Computed values

TASK run on O vacancy near the amorphous ZrO2/amorphous Al2O3 interface, 0.5 Å from interface 2 in a-Al2O3, coordinated by 2 Al and 1 Zr (remark: one site in one model; the same calculation in HSE06 missed its lab check) finished: trap energy ET − EV for the +1/0 transition, with respect to the a-ZrO2 valence band = 3.03 eV
HSE06 run on interstitial H near the a-ZrO2/a-SiO2 interface, site in a-SiO2 at 1.3 Å from interface no. 1, bound to 1 O in the +1 state and to 1 Si in the -1 state (remark: one site in one model; its depth differs with its charge; this method missed its lab check) finished: trap energy ET − EV for the +1/-1 transition, with respect to the a-ZrO2 valence band = 3.74 eV, trap level (+1/-1) below EC of a-ZrO2 = 1.32 eV, trap energy ET − EV for the +1/-1 transition, with respect to the a-SiO2 valence band = 4.51 eV, trap level (+1/-1) below EC of a-SiO2 = 2.96 eV